Simulation summary

r2SCAN+rVV10 gives BaSrZnCl6 (space group P21) a volumetric mass density of 3.55 g cm⁻³, a signed distance to the hull of all other phases (positive above) of 36 meV per atom and a cohesive energy (E_coh) of 3.96 eV per atom.

VASP (PBE, initial state) predicts that the F–Si–Si–F surface dimer has a left-atom Si 2p BE shift of 0.63 eV and a shift in 2p binding energy of the Si atom on the right of 0.63 eV.

HSE06+D3 predicts that LiIO3 (lithium iodate) (space group R-3) has a magnetic moment per atom of 0.00 μB/atom.

r2SCAN meta-GGA predicts that Th2Ni4Cu4P (space group Amm2) has a cell volume per atom of 14.8 Å^3/atom.